DFT results

GFN1-xTB (tight binding) run on hexagonal ordered W0.5Mo0.5S2 in #187, ε_biax = -1% in the (0001) plane (remark: doubtful: it relaxed to a cell whose proportions differ from the given one's by over 8%) finished: min. optical phonon freq. at Γ (imag. as negative) = 23.95 cm-1
PBE+U run on monoclinic Al2Cu3ScO6 in #12 finished: computed energy gap = 2.36 eV
PET-OMat-S (machine-learned potential) run on cubic AlRu2Mo in #225 finished: longitudinal wave speed cL in a polycrystal = 5.936 km/s, vt (polycrystal) = 2.767 km/s, θD from the mean sound velocity = 382.6 K
DFT-PBEsol run on orthorhombic Ti2LaKO6 in #38, -2% strain applied along the [100] axis finished: maximum distance from K to its first-shell neighbors = 2.877 Å, average lateral strain = 0.795 %
DFT-PBE run on TiNbO4 in I-4m2, -0.8% biaxial strain in the (001) plane finished: V/N = 12.5 A^3/atom
BLYP run on trigonal ordered MgS0.5Se0.5 in #156, at p = 6 GPa finished: average electron effective mass = 0.24 m₀
r2SCAN+D4 run on orthorhombic silicon(IV) sulfide finished: static dielectric constant ε0 = 5.0
DFT (LDA) run on trigonal MoTaN2 in #164 finished: DOS within ~0.4 eV of EF = 0.422 states/eV per atom
DFT-PBE run on trigonal NiCo2Nb3Si3 in #156, at the lattice parameters of V3Co2NiSi3 finished: computed energy gap = 0.00 eV
PET-OMat-S (machine-learned potential) run on monoclinic SnSi3CGe3 in #8, ε_biax = +0.5% in the (100) plane finished: total energy per atom referenced to zero strain = 0.591 meV/atom, half-trace of the in-plane stress tensor (compression negative) = 0.928 GPa
DFT-PBE run on orthorhombic SnIrO4 in #65, ε_biax = +1% in the (100) plane finished: net magnetization = 0.09 μ_B/atom
DFT-PBEsol run on orthorhombic ordered Sn2.25Ge0.75O4 in #21 finished: V/N = 15.1 A^3/atom